Simulation summary

monoclinic Ge₃C (space group P2₁/m)
functional: vdW-DF-cx
electronic DOS in a window of about ±0.2 eV centered on the Fermi energy: 0.174 states/eV per atom